tetragonal HfSnO$_{4}$ [No. 109]
functional: DFT-r2SCAN
mean vibrational wavenumber of the Hf sublattice: 155 1/cm
mean vibrational wavenumber of the Sn sublattice: 211 1/cm
mean vibrational wavenumber of the O sublattice: 452 1/cm

BiTaO4 [P-1]
functional: DFT-r2SCAN
mean vibrational wavenumber of the Bi sublattice: 98 1/cm
mean vibrational wavenumber of the Ta sublattice: 178 1/cm
mean vibrational wavenumber of the O sublattice: 412 1/cm

full-Heusler Co$_{2}$TiSn
functional: DFT-r2SCAN
mean vibrational wavenumber of the Co sublattice: 191 1/cm
mean vibrational wavenumber of the Ti sublattice: 235 1/cm
mean vibrational wavenumber of the Sn sublattice: 162 1/cm

alpha-Sr2V2O7 [P-1]
functional: DFT-r2SCAN
mean vibrational wavenumber of the Sr sublattice: 122 1/cm
mean vibrational wavenumber of the V sublattice: 417 1/cm
mean vibrational wavenumber of the O sublattice: 425 1/cm

monoclinic La$_{2}$YScS$_{6}$ [No. 14]
functional: DFT-r2SCAN
mean vibrational wavenumber of the La sublattice: 98 1/cm
mean vibrational wavenumber of the Y sublattice: 156 1/cm
mean vibrational wavenumber of the Sc sublattice: 213 1/cm
mean vibrational wavenumber of the S sublattice: 217 1/cm

rhombohedral CoZrF$_{6}$ [No. 148]
functional: r²SCAN+U
mean vibrational wavenumber of the Co sublattice: 222 1/cm
mean vibrational wavenumber of the Zr sublattice: 243 1/cm
mean vibrational wavenumber of the F sublattice: 279 1/cm

half-Heusler HfCoBi [F-43m]
functional: DFT-r2SCAN
mean vibrational wavenumber of the Hf sublattice: 124 1/cm
mean vibrational wavenumber of the Co sublattice: 213 1/cm
mean vibrational wavenumber of the Bi sublattice: 118 1/cm

cubic CdF$_{2}$
functional: DFT-r2SCAN
mean vibrational wavenumber of the Cd sublattice: 133 1/cm
mean vibrational wavenumber of the F sublattice: 271 1/cm

orthorhombic BaSbO$_{2}$Cl [No. 63]
functional: DFT-r2SCAN
mean vibrational wavenumber of the Ba sublattice: 98 1/cm
mean vibrational wavenumber of the Sb sublattice: 169 1/cm
mean vibrational wavenumber of the O sublattice: 394 1/cm
mean vibrational wavenumber of the Cl sublattice: 130 1/cm

tetragonal HfNi$_{2}$Si$_{2}$ [No. 139]
functional: DFT-r2SCAN
mean vibrational wavenumber of the Hf sublattice: 104 1/cm
mean vibrational wavenumber of the Ni sublattice: 208 1/cm
mean vibrational wavenumber of the Si sublattice: 363 1/cm

selenate jarosite KFe$_{3}$(SeO$_{4}$)$_{2}$(OH)$_{6}$
functional: r²SCAN+U
mean vibrational wavenumber of the K sublattice: 128 1/cm
mean vibrational wavenumber of the Fe sublattice: 247 1/cm
mean vibrational wavenumber of the H sublattice: 1660 1/cm
mean vibrational wavenumber of the Se sublattice: 336 1/cm
mean vibrational wavenumber of the O sublattice: 438 1/cm

trigonal LaPdSbO$_{6}$ [No. 149]
functional: DFT-r2SCAN
mean vibrational wavenumber of the La sublattice: 119 1/cm
mean vibrational wavenumber of the Pd sublattice: 272 1/cm
mean vibrational wavenumber of the Sb sublattice: 235 1/cm
mean vibrational wavenumber of the O sublattice: 448 1/cm

trigonal SrAl$_{2}$Si$_{2}$O$_{8}$ [No. 165]
functional: DFT-r2SCAN
mean vibrational wavenumber of the Sr sublattice: 118 1/cm
mean vibrational wavenumber of the Al sublattice: 492 1/cm
mean vibrational wavenumber of the Si sublattice: 604 1/cm
mean vibrational wavenumber of the O sublattice: 512 1/cm

BaNdInO4 [P21/c]
functional: DFT-r2SCAN
mean vibrational wavenumber of the Ba sublattice: 95 1/cm
mean vibrational wavenumber of the Nd sublattice: 144 1/cm
mean vibrational wavenumber of the In sublattice: 182 1/cm
mean vibrational wavenumber of the O sublattice: 352 1/cm

wurtzite-stannite Cu$_{2}$CdGeSe$_{4}$
functional: DFT-r2SCAN
average phonon frequency: 143 1/cm
Debye temperature from the mean lattice vibrational frequency: 273 K
largest gap in the phonon spectrum: 48 1/cm
phonon zero-point energy E$_{ZP}$: 26.5 meV/atom
constant-volume specific heat (Cv, 298 K): 0.303 J g⁻¹ K⁻¹

tetragonal Na$_{2}$Mg$_{2}$AsP [No. 99]
functional: DFT-r2SCAN
mean vibrational wavenumber of the Na sublattice: 125 1/cm
mean vibrational wavenumber of the Mg sublattice: 254 1/cm
mean vibrational wavenumber of the As sublattice: 140 1/cm
mean vibrational wavenumber of the P sublattice: 224 1/cm

hexagonal Zn$_{2}$Sn$_{3}$O$_{8}$ [No. 186]
functional: DFT-r2SCAN
mean vibrational wavenumber of the Zn sublattice: 168 1/cm
mean vibrational wavenumber of the Sn sublattice: 209 1/cm
mean vibrational wavenumber of the O sublattice: 457 1/cm

monoclinic PdSiSeS$_{2}$ [No. 12]
functional: r²SCAN+rVV10
mean vibrational wavenumber of the Pd sublattice: 151 1/cm
mean vibrational wavenumber of the Si sublattice: 372 1/cm
mean vibrational wavenumber of the Se sublattice: 172 1/cm
mean vibrational wavenumber of the S sublattice: 271 1/cm

CdI2-type SiS$_{2}$
functional: r²SCAN+rVV10
mean vibrational wavenumber of the Si sublattice: 338 1/cm
mean vibrational wavenumber of the S sublattice: 287 1/cm

rhombohedral RbUBr$_{6}$ [No. 148]
functional: r²SCAN+rVV10
mean vibrational wavenumber of the Rb sublattice: 44 1/cm
mean vibrational wavenumber of the U sublattice: 118 1/cm
mean vibrational wavenumber of the Br sublattice: 98 1/cm

monoclinic Sr$_{3}$Ce$_{2}$PaN$_{6}$ [No. 12]
functional: DFT-r2SCAN
mean vibrational wavenumber of the Sr sublattice: 134 1/cm
mean vibrational wavenumber of the Ce sublattice: 139 1/cm
mean vibrational wavenumber of the Pa sublattice: 139 1/cm
mean vibrational wavenumber of the N sublattice: 315 1/cm

tetragonal Hg$_{2}$SiTe$_{4}$ [No. 82]
functional: r²SCAN+rVV10
mean vibrational wavenumber of the Hg sublattice: 59 1/cm
mean vibrational wavenumber of the Si sublattice: 314 1/cm
mean vibrational wavenumber of the Te sublattice: 104 1/cm

monoclinic Ga$_{2}$Te$_{3}$ [No. 9]
functional: r²SCAN+rVV10
mean vibrational wavenumber of the Ga sublattice: 160 1/cm
mean vibrational wavenumber of the Te sublattice: 104 1/cm

rhombohedral YCuF$_{6}$ [No. 148]
functional: DFT-r2SCAN
mean vibrational wavenumber of the Y sublattice: 182 1/cm
mean vibrational wavenumber of the Cu sublattice: 292 1/cm
mean vibrational wavenumber of the F sublattice: 291 1/cm